Calculated properties

crystal  symmetry  case  theory  remark  result
SiC  P63/mmc, hexagonal  -  revPBE  -  density of states within about 0.2 eV of the Fermi level 0.116 states/eV per atom
Ti  Im-3m  at 2 GPa  PBE  -  density of states within about 0.2 eV of the Fermi level 2.235 states/eV per atom; mean Fermi velocity 3.013 10⁵ m/s; elastic constant C11 100.2 GPa; elastic constant C12 120.2 GPa; elastic constant C44 42.22 GPa
Au3Ge  Fm-3m, cubic  under 15 GPa  r2SCAN  -  density of states within about 0.2 eV of the Fermi level 0.153 states/eV per atom; mean Fermi velocity 13.64 10⁵ m/s; elastic constant C11 200.9 GPa; elastic constant C12 205.2 GPa; elastic constant C44 36.34 GPa
Ge3C  P-4m2  -  r2SCAN  doubtful  density of states within about 0.2 eV of the Fermi level 0.055 states/eV per atom
WMo2  Fmmm, orthorhombic  (100)-plane biaxial strain: +2%  rev-vdW-DF2  -  density of states within about 0.2 eV of the Fermi level 0.570 states/eV per atom; mean Fermi velocity 7.419 10⁵ m/s; energy relative to the unstrained cell 20.80 meV/atom; mean in-plane stress, positive in tension 10.32 GPa
CaIn2  P63/mmc, hexagonal  (10-10)-plane biaxial strain: +1.5%  r2SCAN  -  density of states within about 0.2 eV of the Fermi level 0.125 states/eV per atom
Sb2S2Te  I4/mmm, tetragonal  under 4.5 GPa  r2SCAN  doubtful  density of states within about 0.2 eV of the Fermi level 0.097 states/eV per atom
YTiGe  P4/nmm, tetragonal  -  revPBE  -  density of states within about 0.2 eV of the Fermi level 1.042 states/eV per atom